First-principles data

Formula  System  Theory  Remark  Result
gaseous Co(NH2)(chd)  name: amido(1,3-cyclohexadiene)cobalt  G0W0@ωB97X-D3(BJ)//ωB97X-D3(BJ)  not checked against measurements; a ground state's spin is unsure  binding energy of occupied level 13, counted from the highest, with levels of like energy grouped 11.1 eV; binding energy of occupied level 14, counted from the highest, with levels of like energy grouped 11.4 eV; binding energy of occupied level 15, counted from the highest, with levels of like energy grouped 11.8 eV; binding energy of occupied level 16, counted from the highest, with levels of like energy grouped 11.9 eV; binding energy of occupied level 17, counted from the highest, with levels of like energy grouped 11.9 eV; binding energy of occupied level 18, counted from the highest, with levels of like energy grouped 12.1 eV
CuAu-I Ga$_{0.5}$Al$_{0.5}$As  Ce at the Al position, an ordered alloy  r2SCAN  -  Bader charge on Ce for defect charge state q = +1 1.62 e; Bader charge on Ce for defect charge state q = 0 1.60 e
clean cubic TaN(100) in a distorted geometry  F atom (bonded to W, and to Ta of the surface; F-W 2.02 Å, F-surface Ta 2.33 Å) of intact adsorbed WF6, coverage 0.65 per nm²  r²SCAN on r²SCAN+rVV10 geometries  the thin slab distorts; the surface is metastable, as it has a lower form; a lower magnetic state wasn't used; a bond of the surface opens  ground-state Bader charge of F -0.69 e; Bader charge of F with the core hole (hole charge included) -0.02 e; adsorbate's uptake of Bader electrons in response to core ionisation (overstates the charge transfer) 0.57
solid C4ClF10Sb (SMILES FC(F)(F)[C](F)(F)[Sb]([Cl])[C](F)(F)C(F)(F)F)  molecular crystal, space group P21/c, 4 formula units per primitive cell  rev-vdW-DF2  this method missed its lab check on differences between like compounds; melting and decomposition are ignored; the crystal's bond lengths may be wrong, to judge by measurements; this functional's sublimation energies depend on the pseudopotentials  vapour pressure at -50 °C expressed as log₁₀(p/Pa) -0.6; vapour pressure at 0 °C expressed as log₁₀(p/Pa) 2.6; vapour pressure at 25 °C expressed as log₁₀(p/Pa) 3.8; vapour pressure at 50 °C expressed as log₁₀(p/Pa) 4.8; sublimation point at 1 Torr 265 K